When a (110) slab of half-Heusler LiZnN (8.6 Å film) is calculated with PBEsol, the E_surf is 1.17 J m⁻².
We ran SevenNet-0 (machine-learned potential) on a (001) slab of fcc Al (8.1 Å film) and found that its E_surf is 0.70 J m⁻². Experimentally, Al (fcc, Fm-3m) has a mean surface energy of 1.1 J/m².
When a (100) slab of In2AlAs3 (I-4m2, No. 119) (10.5 Å film) is calculated with PBEsol, the E_surf is 0.63 J m⁻².
When a (0001) slab of Pt2Al3 (P-3m1, No. 164) (15.7 Å film) is calculated with optB86b-vdW (remark: doubtful: it includes the strain energy of another functional's geometry), the E_surf is 1.68 J m⁻².
When a (111) slab of γ′-NbCo3 (6.2 Å film) is calculated with MACE-MPA-0 (machine-learned potential), the E_surf is 2.27 J m⁻².
We ran LDA on a (100) slab of La3Sn7 (Cmmm, No. 65) (9.1 Å film) and found that its E_surf is 0.93 J m⁻².
We ran PBEsol on a (100) slab of LaRh2InSb (I4mm, No. 107) (4.4 Å film) and found that its E_surf is 0.98 J m⁻².
When a (10-10) slab of TiMoN2 (P-3m1, No. 164) (4.9 Å film) is calculated with PBEsol, the E_surf is 2.13 J m⁻².
We ran PBEsol on the (001) surface of CoNiAl2 (P21) (13.7 Å film) and found that its E_surf is 2.72 J m⁻².
When a (010) slab of PdSn (Pnma, No. 62) (7.9 Å film) is calculated with PET-OMat-S (machine-learned potential), the E_surf is 0.89 J m⁻².
When the (100) surface of TaNbN2 (Amm2) (7.4 Å film) is calculated with PET-OMat-S (machine-learned potential), the E_surf is 2.69 J m⁻².
When a (101) slab of MgHg2 (I4/mmm, No. 139) (10.5 Å film) is calculated with MS2 (remark: doubtful: it includes the strain energy of another functional's geometry), the E_surf is 0.76 J m⁻².
When a (11-20) slab of wurtzite InN (5.4 Å film) is calculated with PET-OMat-S (machine-learned potential), the E_surf is 1.30 J m⁻².
We ran PBE on a (100) slab of Ga6P3Sb2As (C2, No. 5) (6.1 Å film) and found that its E_surf is 0.53 J m⁻².
We ran PBE on a (11-20) slab of GaAl3AsSb3 (R3m, No. 160) (6.5 Å film) and found that its E_surf is 0.54 J m⁻².
When the (110) surface of L10 PdNi (P4/mmm) (9.4 Å film) is calculated with r2SCAN+rVV10 (remark: doubtful: it includes the strain energy of another functional's geometry), the E_surf is 2.25 J m⁻².